crystal  case  method  ground-state partial charge on B from Bader analysis [e]  net Bader charge of the core-ionized boron atom, core-hole charge included [e]  screening electrons gained by the adsorbate with the core hole (Bader count, which overstates charge transfer)
hydroxylated monoclinic HfO<sub>2</sub>(001) surface (7.6 bridging OH/nm²)  B atom (bonded to 3 Cl, and to O of the surface) of intact adsorbed BCl3, coverage 0.95 per nm²  r²SCAN on r²SCAN+rVV10 geometries  2.13  1.04  0.47